Simulation summary

When Ti2MnFe (space group P4/mmm) (P4/mmm order with 33% unlike pairs) is calculated with r2SCAN (remark: doubtful), the net spin moment is 0.19 μB/atom.

We ran PBEsol on Cd3Zn2STe4 (space group Cm) and found that its formation energy from the elements is -0.43 eV/atom.

We ran PBEsol on MnFe2CoNi (space group Fmm2) and found that its net spin moment is 1.47 μB/atom.

When ordered GaSe0.5S0.5 (space group P2_1/m) is calculated with HSE06+D3, the calculated Eg is 2.25 eV.

We ran PET-MAD-S 1.6 (machine-learned potential) on D019 V3Sn (-1.5% biaxial strain in the (0001) plane) and found that its E(ε) − E(0) is 5.015 meV per atom and its mean in-plane stress σ∥ (positive = tensile) is -3.579 GPa.

When NiMoO3 (space group R-3) is calculated with r2SCAN, the formation energy from the elements is -1.63 eV/atom.

We ran r2SCAN on MgLuAg2 (space group P4/mmm) and found that its formation energy from the elements is -0.25 eV/atom.

We ran PBEsol on AuSn2Te3 (space group Immm) and found that its near-Fermi-level density of states (DOS, window half-width ≈ 0.2 eV) is 0.398 states/eV per atom.

When ScZr2Ag3Al3 (space group Amm2) is calculated with PBEsol+SOC, the near-Fermi-level density of states (DOS, window half-width ≈ 0.2 eV) is 0.546 states/eV per atom.

We ran PBEsol+D3 on C12H4I4O2S4 (space group P-1) and found that its calculated Eg is 0.00 eV.

We ran LDA on SnSi3C2Ge2 (space group P-4m2) and found that its near-Fermi-level density of states (DOS, window half-width ≈ 0.2 eV) is 0.174 states/eV per atom.

When Fr3HBr2 (space group P-3m1) is calculated with PBEsol, the calculated minimum vertical band gap is 2.859 eV.

We ran HSE06 on Y2Pb (space group P4/nmm) and found that its cell volume per atom is 29.8 Å3/atom.

We ran SevenNet-0 (machine-learned potential) on CsAgCdSe2 (space group I-4m2) and found that its G_Hill is 6.69 GPa, its VRH Young's modulus is 17.37 GPa, its stiffness matrix element C11 is 28.79 GPa, its stiffness matrix element C12 is 7.30 GPa, its stiffness matrix element C13 is 9.16 GPa and its stiffness matrix element C33 is 21.12 GPa.

When FePb4 (space group P4/mcc) is calculated with r2SCAN, the spin polarization P close to the Fermi level is -9.06 % and the largest atomic spin magnetic moment is 2.835 Bohr magnetons.

When MgAg2GeSe4 (space group P1) is calculated with PBEsol, the cell volume per atom is 25.3 Å3/atom.